Computed values

With DD-PBE0 on HSE06 geometries, we obtain for the Ni_C defect in C (Fd-3m) (charge -1, spin 3/2, about Td symmetry, nucleus: Ni with 4 C at 1.77 Å, part of the defect and with the most spin) (remark: not checked against measurements) a ⁶¹Ni quadrupole coupling constant of 0.00 MHz.